Calculated properties

formula; symmetry; theory; total magnetic moment per atom [Bohr magnetons per atom]
Mn3O14P4; No. 2; r2SCAN+U; 0.00
AmTa3O9; P21/m; r2SCAN; 0.00
AlGe3La3; No. 44; r2SCAN; 0.14
Al4Ni5Zr; No. 123; r2SCAN; 0.04